Computed values

Calculations on Ge₂SiO₆(1 1 0) surface (C2/c, #15) (outermost layer O, subsurface Ge) with r²SCAN yield a displacement of surface oxygen atoms away from the middle of the slab of -0.50 Å. Calculations on SrBiO₂Br(0 1 0) surface (Cmcm, #63) (outermost layer Br, subsurface Sr, from the bulk band edges) with r²SCAN yield an IP of 6.44 eV. Calculations on the (001) surface of Sb2S3 (C2/m) (ending in S over S and Sb, from the bulk band edges) with HSE06 yield an electron affinity χ of 4.62 eV. With r²SCAN, we obtain for TaRuAs(1 1 1) surface (F4̄3m, #216) (outermost layer As, subsurface Ru) an electron work function of 5.03 eV. Calculations on the (001) surface of CaLaRh2N2 (P-4m2) (ending in half a plane of Ca over RhN) with r²SCAN yield a displacement of surface calcium atoms away from the middle of the slab of -0.29 Å. With r²SCAN, we obtain for the (100) surface of MnRhSb (F-43m) (ending in half a plane of Rh over MnSb) an electron work function of 4.14 eV. With r²SCAN, we obtain for a small electron polaron in Bi₃InO₆ (R3̄, #148) a self-trapping energy of 0.18 eV, a level position below the CBM of 1.40 eV and a structural distortion energy ΔE_dist of 1.22 eV. Calculations on CaGe₂O₅ (Pbam, #55) with r²SCAN yield a formation energy per atom of -2.29 eV atom⁻¹. With r²SCAN with HSE06 band edges, we obtain for Sn replacing Bi in Sr₂Bi₂O₅ (P2₁/m, #11) (site multiplicity 2, Wyckoff letter e, coordinates 0.62 0.25 0.04) a zero-phonon line energy E_ZPL for capture of a hole by the defect with charge -1 of 1.66 eV, a d_FC (hole capture, initial charge state -1) of 0.58 eV, an average phonon energy for hole capture in charge state -1 of 47 meV, a lower bound on the HR factor for hole capture at charge -1 of 12.3, a crossing-point barrier for nonradiative multiphonon hole capture by the center in charge state -1 of 0.51 eV and an E_em (radiative h⁺ capture, initial charge -1) of 1.08 eV. With r²SCAN+rVV10 with HSE06 band edges, we obtain for vanadium replacing Ge in GeSiS₃ (P2₁/c, #14) (in the growth regime where the defect forms most readily) (remark: further charges may be stable) a formation energy at the VBM for charge state -3 of 9.28 eV. Calculations on Sr replacing Ag in BaAgSb (P6₃/mmc, #194) (in the growth regime where the defect forms most readily) with r²SCAN+rVV10 with HSE06 band edges yield a formation energy at the VBM for charge state +1 of 1.24 eV, a formation energy at the VBM for charge state 0 of 1.70 eV, a formation energy at the VBM for charge state -1 of 2.30 eV, a formation energy at the VBM for charge state -2 of 3.12 eV and a formation energy at the VBM for charge state -3 of 4.09 eV. With DD-RSH-CAM, we obtain for an interstitial H atom in calcium magnesium pyrophosphate (P1̄, #2) a (+/−) CTL above the VBM of 6.25 eV and a (+/−) CTL below the CBM of 3.48 eV. Calculations on Si replacing B in SnB₂O₃F₂ (P31m, #157) with r²SCAN+rVV10 with HSE06 band edges (remark: further charges may be stable) yield a (+/−) CTL above the VBM of 4.45 eV and a (+/−) CTL below the CBM of 1.36 eV. Calculations on TiTeSe₄ (C2/m, #12) with HSE06 yield a computed 1L band gap of 0.70 eV. With r²SCAN, we obtain for Ag₆VF₁₂(0001) surface (R3̄, #148) (outermost layer 3 F, subsurface 3 F and 3 Ag) a μ_loc (topmost V atoms) of 0.29 Bohr magnetons. With r²SCAN, we obtain for the (110) surface of Ti4O3N (Pm-3m) (ending in half a plane of Ti2O2 over Ti2ON) a tensile surface stress τ averaged over in-plane directions of 3.0 N/m. Calculations on Mg replacing Y in Rb₂TbYO₄ (P3̄m1, #164) with r²SCAN with HSE06 band edges yield an emission FWHM at 300 K for electron capture in charge state 0 of 0.65 eV. With r²SCAN, we obtain for Sr₂Pt₃AuSi₄(0 0 1) surface (P4̄m2, #115) (outermost layer half a plane of Sr, subsurface Pt and, on the other side, outermost layer half a plane of Sr, subsurface Si) an average surface energy of the two slab faces of 1.21 J/m^2 and a mean direction-averaged surface stress (tensile positive) of 0.0 N/m. Calculations on the (10-10) surface of Zr9Mo4O3 (P63/mmc) (ending in 2 Zr over 2 Zr and 4 O) with r²SCAN yield an electron work function of 3.46 eV. Calculations on an Ag vacancy in Ag₂AlBSe₄ (I4̄, #82) (Wyckoff position 2c at (0, 0.5, 0.25)) with DD-RSH-CAM yield a (0/−) CTL above the VBM of 0.12 eV and a (0/−) CTL below the CBM of 2.67 eV. With r²SCAN, we obtain for CuTa2(P2O7)3 (P21/c) a mean atomic volume of 13.1 Å³/atom. With r²SCAN, we obtain for Ag₃MgF₆(0 0 1) surface (P2₁/c, #14) (outermost layer Ag, subsurface F, from the bulk band edges) an electron affinity χ of 6.02 eV. Calculations on a Bi vacancy in Bi₂₅GaO₃₉ (P1, #1) (Wyck. 1a, frac. coords. 0.25 0.07 0.58, most defect-favoring growth limit) with r²SCAN with HSE06 band edges (remark: further charges may be stable) yield an E_form (E_F at midgap) of 1.21 eV. Calculations on BaCaV₂O₇(0 0 1) surface (Pnma, #62) (outermost layer O, subsurface O and O, from the bulk band edges) with r²SCAN yield an electron affinity χ of 4.11 eV.